Computed values

ZnS0.6875Te0.3125/Zn0.375Cd0.625S interface (substrate: GaAs(001)) | HSE06 with spin–orbit coupling | electron barrier from the first layer into the second: -0.605 eV | hole barrier from the first layer into the second: 1.002 eV | computed first layer's gap: 2.033 eV | computed second layer's gap: 2.430 eV